Calculated properties

compound, symmetry, method, distance between the nearest scandium and selenium atoms [angstrom], distance between the nearest silver and selenium atoms [angstrom], distance between the nearest calcium and selenium atoms [angstrom]
Ca2AgScSe4, "P2/m, no. 10", DFT (r2SCAN), 2.73, 2.86, 2.87